Simulation summary

LiHfCoSn in No. 216 was studied in r2SCAN meta-GGA, where its electron DOS mass m$_{de}$ equals 6.7 m₀, its effective density of states in the conduction band at room temperature equals 4.4e+20 cm⁻³, its gap to the next-higher conduction band equals 1.08 eV, its m$_h$* equals 1.3 m₀, its valence band DOS mass equals 5.3 m₀ and its valence-band effective DOS at room temperature equals 3e+20 cm⁻³. Within r2SCAN meta-GGA, Rb$_6$Cu$_2$O$_5$ in No. 8 is found to have an electron DOS mass m$_{de}$ of 8.5 m₀, an effective density of states in the conduction band at room temperature of 6.2e+20 cm⁻³, a gap to the next-higher conduction band in the same spin channel of 0.01 eV, an energy distance to the bottom of the conduction band of opposite spin of 0.70 eV, a m$_h$* of 17 m₀ and a valence band DOS mass of 10 m₀. PuCoSbH in No. 156 was studied in r2SCAN meta-GGA, where its electron DOS mass m$_{de}$ equals 11 m₀, its effective density of states in the conduction band at room temperature equals 8.9e+20 cm⁻³, its gap to the next-higher conduction band in the same spin channel equals 0.00 eV, its m$_h$* equals 2.3 m₀, its valence band DOS mass equals 4.3 m₀ and its valence-band effective DOS at room temperature equals 2.2e+20 cm⁻³. CuScSnSe$_3$ in No. 11 was studied in r2SCAN meta-GGA, where its electron DOS mass m$_{de}$ equals 1.8 m₀, its effective density of states in the conduction band at room temperature equals 6e+19 cm⁻³, its gap to the next-higher conduction band equals 0.00 eV, its m$_h$* equals 1.5 m₀, its valence band DOS mass equals 3.5 m₀ and its valence-band effective DOS at room temperature equals 1.7e+20 cm⁻³. KSrBO$_3$ in No. 194 was studied in r2SCAN meta-GGA, where its electron DOS mass m$_{de}$ equals 0.54 m₀, its effective density of states in the conduction band at room temperature equals 1e+19 cm⁻³, its gap to the next-higher conduction band equals 2.36 eV, its m$_h$* equals 2.1 m₀, its valence band DOS mass equals 3.0 m₀ and its valence-band effective DOS at room temperature equals 1.3e+20 cm⁻³. Within r2SCAN+rVV10, C$_{24}$H$_{31}$KN$_4$O$_{16}$ in No. 2 is found to have an electron DOS mass m$_{de}$ of 12 m₀, an effective density of states in the conduction band at room temperature of 1e+21 cm⁻³, a gap to the next-higher conduction band of 0.00 eV, a m$_h$* of 4.0 m₀, a valence band DOS mass of 4.0 m₀ and a valence-band effective DOS at room temperature of 2e+20 cm⁻³. SrCd$_2$P$_2$ in No. 164 was studied in r2SCAN meta-GGA, where its electron DOS mass m$_{de}$ equals 0.19 m₀, its effective density of states in the conduction band at room temperature equals 2.1e+18 cm⁻³, its gap to the next-higher conduction band equals 0.07 eV, its m$_h$* equals 0.43 m₀, its valence band DOS mass equals 0.81 m₀ and its valence-band effective DOS at room temperature equals 1.8e+19 cm⁻³. Rb$_3$BrCl$_2$ in No. 71 was studied in r2SCAN+rVV10, where its electron DOS mass m$_{de}$ equals 0.41 m₀, its effective density of states in the conduction band at room temperature equals 6.6e+18 cm⁻³, its gap to the next-higher conduction band equals 1.88 eV, its m$_h$* equals 3.9 m₀, its valence band DOS mass equals 7.3 m₀ and its valence-band effective DOS at room temperature equals 4.9e+20 cm⁻³. monoclinic Sr$_2$ZnWO$_6$ was studied in r2SCAN meta-GGA, where its electron DOS mass m$_{de}$ equals 3.4 m₀, its effective density of states in the conduction band at room temperature equals 1.6e+20 cm⁻³, its gap to the next-higher conduction band equals 0.00 eV, its m$_h$* equals 1.1 m₀, its valence band DOS mass equals 3.8 m₀ and its valence-band effective DOS at room temperature equals 1.9e+20 cm⁻³. K2CdGeTe4 in I-42m was studied in r2SCAN+rVV10, where its electron DOS mass m$_{de}$ equals 0.32 m₀, its effective density of states in the conduction band at room temperature equals 4.5e+18 cm⁻³, its gap to the next-higher conduction band equals 2.72 eV, its m$_h$* equals 0.73 m₀, its valence band DOS mass equals 2.1 m₀ and its valence-band effective DOS at room temperature equals 7.6e+19 cm⁻³. Within r2SCAN+rVV10, ordered Cs$_{0.25}$K$_{0.5}$Li$_{0.25}$Cl in No. 63 is found to have an electron DOS mass m$_{de}$ of 0.45 m₀, an effective density of states in the conduction band at room temperature of 7.6e+18 cm⁻³, a gap to the next-higher conduction band of 0.63 eV, a m$_h$* of 6.3 m₀, a valence band DOS mass of 9.8 m₀ and a valence-band effective DOS at room temperature of 7.7e+20 cm⁻³. Within r2SCAN+rVV10, C6H8Cl4N4Pd in P21/c is found to have an electron DOS mass m$_{de}$ of 2.3 m₀, an effective density of states in the conduction band at room temperature of 8.7e+19 cm⁻³, a gap to the next-higher conduction band of 0.47 eV, a m$_h$* of 9.4 m₀, a valence band DOS mass of 9.9 m₀ and a valence-band effective DOS at room temperature of 7.8e+20 cm⁻³. FeH$_3$C$_4$PO$_4$ in No. 9 was studied in r2SCAN+rVV10, where its electron DOS mass m$_{de}$ equals 13 m₀, its effective density of states in the conduction band at room temperature equals 1.2e+21 cm⁻³, its gap to the next-higher conduction band equals 0.00 eV, its m$_h$* equals 26 m₀, its valence band DOS mass equals 19 m₀ and its valence-band effective DOS at room temperature equals 2.1e+21 cm⁻³. Fr$_2$PoBr$_6$ in No. 225 was studied in r2SCAN+rVV10, where its electron DOS mass m$_{de}$ equals 1.2 m₀, its effective density of states in the conduction band at room temperature equals 3.2e+19 cm⁻³, its gap to the next-higher conduction band equals 0.95 eV, its m$_h$* equals 2.1 m₀, its valence band DOS mass equals 7.1 m₀ and its valence-band effective DOS at room temperature equals 4.7e+20 cm⁻³. Within r2SCAN meta-GGA, TlZnAsO$_4$ in No. 4 is found to have an electron DOS mass m$_{de}$ of 1.5 m₀, an effective density of states in the conduction band at room temperature of 4.4e+19 cm⁻³, a gap to the next-higher conduction band of 0.14 eV, a m$_h$* of 4.3 m₀, a valence band DOS mass of 8.3 m₀ and a valence-band effective DOS at room temperature of 6e+20 cm⁻³. Na$_2$CuCl$_4$ in No. 12 was studied in r2SCAN meta-GGA, where its electron DOS mass m$_{de}$ equals 11 m₀, its effective density of states in the conduction band at room temperature equals 9.2e+20 cm⁻³, its gap to the next-higher conduction band in the same spin channel equals 3.80 eV, its m$_h$* equals 8.2 m₀, its valence band DOS mass equals 6.3 m₀ and its valence-band effective DOS at room temperature equals 3.9e+20 cm⁻³. Within r2SCAN+rVV10, NaTl$_3$Np$_2$S$_6$ in No. 12 is found to have an electron DOS mass m$_{de}$ of 6.0 m₀, an effective density of states in the conduction band at room temperature of 3.7e+20 cm⁻³, a gap to the next-higher conduction band in the same spin channel of 0.07 eV, a m$_h$* of 1.1 m₀, a valence band DOS mass of 1.4 m₀ and a valence-band effective DOS at room temperature of 4.3e+19 cm⁻³. ordered Bi$_2$Te$_{0.5}$S$_{2.5}$ in No. 12 was studied in r2SCAN+rVV10, where its electron DOS mass m$_{de}$ equals 0.68 m₀, its effective density of states in the conduction band at room temperature equals 1.4e+19 cm⁻³, its gap to the next-higher conduction band equals 0.04 eV, its m$_h$* equals 0.45 m₀, its valence band DOS mass equals 1.9 m₀ and its valence-band effective DOS at room temperature equals 6.7e+19 cm⁻³. Within r2SCAN+rVV10, LiUBr$_6$ in No. 5 is found to have an electron DOS mass m$_{de}$ of 18 m₀, an effective density of states in the conduction band at room temperature of 1.9e+21 cm⁻³, a gap to the next-higher conduction band in the same spin channel of 0.01 eV, a valence band DOS mass of 27 m₀, a valence-band effective DOS at room temperature of 3.4e+21 cm⁻³ and a VB1–VB2 splitting in the spin channel of the VBM of 0.26 eV. Li$_2$TcBr$_6$ in No. 148 was studied in r2SCAN+rVV10, where its electron DOS mass m$_{de}$ equals 6.5 m₀, its effective density of states in the conduction band at room temperature equals 4.2e+20 cm⁻³, its gap to the next-higher conduction band in the same spin channel equals 0.01 eV, its m$_h$* equals 4.5 m₀, its valence band DOS mass equals 6.4 m₀ and its valence-band effective DOS at room temperature equals 4.1e+20 cm⁻³. Within r2SCAN meta-GGA, Ag2Sc2US6 in C2/m is found to have an electron DOS mass m$_{de}$ of 13 m₀, an effective density of states in the conduction band at room temperature of 1.2e+21 cm⁻³, a gap to the next-higher conduction band in the same spin channel of 0.13 eV, a m$_h$* of 37 m₀, a valence band DOS mass of 14 m₀ and a valence-band effective DOS at room temperature of 1.4e+21 cm⁻³. C$_{13}$H$_{14}$BrNO$_3$ in No. 5 was studied in r2SCAN+rVV10, where its electron DOS mass m$_{de}$ equals 3.7 m₀, its effective density of states in the conduction band at room temperature equals 1.8e+20 cm⁻³, its gap to the next-higher conduction band equals 0.13 eV, its m$_h$* equals 9.1 m₀, its valence band DOS mass equals 7.1 m₀ and its valence-band effective DOS at room temperature equals 4.8e+20 cm⁻³. CrGeWO$_6$ in No. 102 was studied in r2SCAN+U, where its electron DOS mass m$_{de}$ equals 6.0 m₀, its effective density of states in the conduction band at room temperature equals 3.7e+20 cm⁻³, its gap to the next-higher conduction band in the same spin channel equals 0.43 eV, its m$_h$* equals 4.9 m₀, its valence band DOS mass equals 10 m₀ and its valence-band effective DOS at room temperature equals 8.5e+20 cm⁻³. Within r2SCAN+rVV10, CaAl2Si2-type BaMg2As2 in P-3m1 is found to have an electron DOS mass m$_{de}$ of 1.3 m₀, an effective density of states in the conduction band at room temperature of 3.6e+19 cm⁻³, a gap to the next-higher conduction band of 1.70 eV, a m$_h$* of 0.62 m₀, a valence band DOS mass of 1.4 m₀ and a valence-band effective DOS at room temperature of 4.1e+19 cm⁻³. Ca$_3$Mn$_2$O$_6$ in No. 139 was studied in r2SCAN+U, where its electron DOS mass m$_{de}$ equals 2.5 m₀, its effective density of states in the conduction band at room temperature equals 1e+20 cm⁻³, its gap to the next-higher conduction band in the same spin channel equals 0.02 eV, its m$_h$* equals 2.6 m₀, its valence band DOS mass equals 4.7 m₀ and its valence-band effective DOS at room temperature equals 2.5e+20 cm⁻³. Sb$_2$(SO$_4$)$_3$ in No. 167 was studied in r2SCAN meta-GGA, where its electron DOS mass m$_{de}$ equals 5.6 m₀, its effective density of states in the conduction band at room temperature equals 3.3e+20 cm⁻³, its gap to the next-higher conduction band equals 0.00 eV, its m$_h$* equals 1.2 m₀, its valence band DOS mass equals 1.2 m₀ and its valence-band effective DOS at room temperature equals 3.3e+19 cm⁻³. Within r2SCAN meta-GGA, NaIF6 in R-3 is found to have an electron DOS mass m$_{de}$ of 8.4 m₀, an effective density of states in the conduction band at room temperature of 6.1e+20 cm⁻³, a gap to the next-higher conduction band of 0.11 eV, a m$_h$* of 16 m₀, a valence band DOS mass of 31 m₀ and a valence-band effective DOS at room temperature of 4.4e+21 cm⁻³. Within r2SCAN+rVV10, Rb3Sc3US8 in R-3m is found to have an electron DOS mass m$_{de}$ of 7.8 m₀, an effective density of states in the conduction band at room temperature of 5.5e+20 cm⁻³, a gap to the next-higher conduction band in the same spin channel of 0.17 eV, a m$_h$* of 17 m₀, a valence band DOS mass of 9.9 m₀ and a valence-band effective DOS at room temperature of 7.8e+20 cm⁻³. Cs$_2$Co$_2$PaO$_6$ in No. 11 was studied in r2SCAN+U, where its electron DOS mass m$_{de}$ equals 12 m₀, its effective density of states in the conduction band at room temperature equals 1e+21 cm⁻³, its gap to the next-higher conduction band in the same spin channel equals 0.00 eV, its energy distance to the bottom of the conduction band of opposite spin equals 1.33 eV, its m$_h$* equals 4.4 m₀ and its valence band DOS mass equals 5.2 m₀. Within r2SCAN+rVV10, Rb$_2$PbGeI$_6$ in No. 225 is found to have an electron DOS mass m$_{de}$ of 0.71 m₀, an effective density of states in the conduction band at room temperature of 1.5e+19 cm⁻³, a gap to the next-higher conduction band of 0.00 eV, a m$_h$* of 0.099 m₀, a valence band DOS mass of 0.090 m₀ and a valence-band effective DOS at room temperature of 6.8e+17 cm⁻³. BaAg$_2$Se$_2$ in No. 139 was studied in r2SCAN+rVV10, where its electron DOS mass m$_{de}$ equals 0.17 m₀, its effective density of states in the conduction band at room temperature equals 1.8e+18 cm⁻³, its gap to the next-higher conduction band equals 0.26 eV, its m$_h$* equals 0.92 m₀, its valence band DOS mass equals 2.7 m₀ and its valence-band effective DOS at room temperature equals 1.1e+20 cm⁻³. Within r2SCAN+rVV10, Zn2PaBr8 in C2/m is found to have an electron DOS mass m$_{de}$ of 13 m₀, an effective density of states in the conduction band at room temperature of 1.1e+21 cm⁻³, a gap to the next-higher conduction band in the same spin channel of 0.05 eV, an energy distance to the bottom of the conduction band of opposite spin of 0.47 eV, a valence band DOS mass of 14 m₀ and a valence-band effective DOS at room temperature of 1.4e+21 cm⁻³.